First-principles data

DFT-PBEsol run on VCaO₃ (Cmcm) finished: largest spin moment on one atom = 0.989 μB
DFT-PBE run on FeMn₃P₈ (P2/m) finished: largest spin moment on one atom = 1.040 μB
DFT-PBE run on Cr₂CuAgSe₄ (Cm) finished: largest spin moment on one atom = 2.736 μB
DFT (LDA) run on MnSe (P6₃/mmc), -0.5% uniaxial strain parallel to [0001] finished: largest spin moment on one atom = 3.659 μB